DFT results

fully oxygen-covered TiN(111), with the O adatoms extending the N sublattice and a third of them carrying H, In atom (in C2H6In; bonded to 2 C, and to 2 O of the surface) of the adsorbed product of the step O-H* + InMe3 → O-InMe2* + CH4, θ = 1.08 nm⁻²
functional: PBEsol ΔSCF on r2SCAN+rVV10 geometries
remark: not checked against measurements; an idealized termination; the product may have lower forms
core-level In 3d5/2 binding-energy shift (relative to In bonded to 3 C in gaseous InMe3, after adding the adsorbate-free surface's work function): -1.89 eV

ruthenium (0001) bearing a complete H adlayer in the fcc positions, In atom (in a molecule with no bond to the surface; bonded to 3 C) of intact adsorbed InMe3, θ = 0.99 nm⁻²
functional: PBEsol ΔSCF on r2SCAN+rVV10 geometries
remark: not checked against measurements; a charge-transfer final state, so the main line may lie higher
core-level In 3d5/2 binding-energy shift (relative to In bonded to 3 C in gaseous InMe3, after adding the adsorbate-free surface's work function): -2.03 eV

bare Pt(111), In atom (in C2H6In; bonded to 2 C, and to 3 Pt of the surface) of the adsorbed product of the step InMe3 → InMe2* + Me*, coverage 0.94 per nm²
functional: PBEsol ΔSCF on r2SCAN+rVV10 geometries
remark: not checked against measurements; the program warned about the relaxation's electronic state; the product may have lower forms
core-level In 3d5/2 binding-energy shift (relative to In bonded to 3 C in gaseous InMe3, after adding the adsorbate-free surface's work function): -1.32 eV

clean In0.5Ga0.5As(110) surface, surface In atom (bonded to 3 As, and to Cl of the adsorbate; 0.3 Å below the adsorbate-free surface's top heavy atom) beside reacted HCl (split into Cl (on In) and H (on As)), θ = 0.69 nm⁻²
functional: PBEsol ΔSCF on r2SCAN+rVV10 geometries
remark: its lab check passed, but had no case like this; the alloy is an ordered stand-in; other products may be lower
core-level In 3d5/2 binding-energy shift (relative to the substrate's own line): -0.18 eV

hydroxylated bixbyite In2O3(111), with 3.4 bridging OH per nm², surface In atom (bonded to 5 O, and to F of the adsorbate; 1.4 Å below the adsorbate-free surface's top heavy atom; one of 2 alike) beside the adsorbed product of the step O-H* + WF6 → O-WF5* + HF, coverage 0.56 per nm²
functional: PBEsol ΔSCF on r2SCAN+rVV10 geometries
remark: its lab check passed, but had no case like this; the product may have lower forms
core-level In 3d5/2 binding-energy shift (relative to the substrate's own line): 0.32 eV

clean InP(110) surface, surface In atom (bonded to 3 P, and to C of the adsorbate; level with the adsorbate-free surface's top heavy atom) beside the adsorbed product of the step AlMe3 → AlMe2* + Me*, θ = 0.68 nm⁻²
functional: PBEsol ΔSCF on r2SCAN+rVV10 geometries
remark: its lab check passed, but had no case like this; the product may have lower forms
core-level In 3d5/2 binding-energy shift (relative to the substrate's own line): -0.27 eV

OH-terminated amorphous InGaZnO4 (6.9 OH nm⁻²), In atom (in ClHInO; bonded to O and Cl, and to 3 O of the surface) of the adsorbed product of the step O-InCl2* + H2O → O-InCl(OH)* + HCl (earlier: InCl3 monomer binds at O-H and loses Cl as HCl), θ = 0.86 nm⁻²
functional: HSE06 ΔSCF on r2SCAN+rVV10 geometries
remark: not checked against measurements; one small patch, and a learned potential made the glass; the surface is metastable, as it has a lower form; the product may have lower forms
core-level In 3d5/2 binding-energy shift (relative to In bonded to 3 Cl in gaseous InCl3): -3.34 eV

hydroxylated (0001) surface of wurtzite ZnO with 5.6 bridging OH groups per nm², In atom (in CH3In; bonded to C, and to 3 O of the surface) of the adsorbed product of the step O-H* + O-InMe2* → (O)2InMe* + CH4 (earlier: InMe3 binds at O-H and loses Me as CH4), θ = 0.92 nm⁻²
functional: PBEsol ΔSCF on r2SCAN+rVV10 geometries
remark: not checked against measurements; the slab has an unscreened polarization field; the product may have lower forms
core-level In 3d5/2 binding-energy shift (relative to In bonded to 3 C in gaseous InMe3): -2.86 eV